DFT results

[rSCAN] CsLiSe in No. 129: Debye temperature from elastic constants = 186.1 K
[SevenNet-l3i5 (machine-learned potential)] YNi6P4 in No. 187: lowest ω_opt(Γ) (< 0 if imaginary) = 58.05 cm⁻¹
[r²SCAN+D3(BJ)] Bi2SbAsSe2Te4 in No. 6: Γ-point frequency of the computational cell's topmost phonon branch = 184.9 cm⁻¹, mixing enthalpy with respect to P2/m BiSbSeTe2 and P2/m BiAsSeTe2 = -0.545 meV/atom
[DFT-PBEsol] BiO2 in No. 15, +3% uniaxial strain parallel to [001]: lowest ω_opt(Γ) (< 0 if imaginary) = 54.21 cm⁻¹, average high-frequency dielectric constant = 7.268, isotropically averaged refractive index n(λ → ∞) = 2.696